formula; system; method; remark; ¹⁷O QCC (C_Q) [MHz]
a-InGaZnO (In:Ga:Zn = 2:1:3); O atom (bonded to 2 In and 2 Zn at 1.94 to 2.27 Å), pristine, quenched model 4; LAK on r2SCAN geometries; "such values missed their lab check; a learned potential made the glass; the sign means little, as η is near 1"; -2.42